Simulation summary

Task: estimate the rev-vdW-DF2 result for the reaction Ti(N(CH3)2)4* + H* → Ti(N(CH3)2)3* + HN(CH3)2* on Si/Ti-terminated Ti5Si3(0001) (remark: this method puts whole depositions too far uphill; the program warned about an electronic state).
Answer: reaction energy with each species adsorbed separately 0.36 eV